| formula | symmetry | system | theory | K0 [GPa] | lab value |
|---|---|---|---|---|---|
| Ti-Fe-Ga compound TiFe2Ga | P4/mmm, #123 | - | rVV10 | 181 | - |
| Ta-W-Cu compound TaW6Cu | P4/mmm, #123 | - | EAM (force field) | 248 | - |
| Ni-Cu-Al compound NiCu3Al3 | R3m, #160 | - | MACE-MPA-0 (machine-learned potential) | 118 | - |
| Cd4S2SeTe | P3m1 | - | Stillinger-Weber (force field) | 53 | - |
| Sc5Ru4In | P4/mmm | - | PET-OMat-S (machine-learned potential) | 109 | - |
| MgBe3S3Se | Pmm2 | on the lattice of CdBe3S3Se | PET-OMat-S (machine-learned potential) | 66 | - |
| sodium lanthanum yttrium selenide Na2LaYSe4 | P2/m, #10 | - | DFT (PBEsol) | 39 | - |
| IrTl2SbO8 | Cmmm, #65 | - | MACE-MPA-0 (machine-learned potential) | 113 | - |
| TiWCo5CuAl4 | Pmmm, #47 | - | MACE-MPA-0 (machine-learned potential) | 195 | - |
| Nb8Pb | I4/mmm | - | PET-OMAD-S (machine-learned potential) | 142 | - |
| Ti4NbGa3 | I4/mmm | - | MACE-MPA-0 (machine-learned potential) | 129 | - |
| Ni-Rh-Al compound NiRhAl4 | P3m1, #156 | - | PET-OMat-S (machine-learned potential) | 117 | - |
| Au-Cu-Al compound AuCu2Al | P4/mmm, #123 | fixed PdCu2Al cell | DFT (r2SCAN) | 200 | - |
| mercury zinc selenide HgZn6Se7 | R3m, #160 | - | PET-OMat-S (machine-learned potential) | 53 | - |
| rhombohedral perovskite KNbO3 | - | - | MACE-MPA-0 (machine-learned potential) | 95 | KNbO3 (perovskite, Amm2): bulk modulus 138 GPa |
| Sr2PI | R-3m, #166 | fixed Sr2AsI cell | DFT (PBEsol) | 27 | - |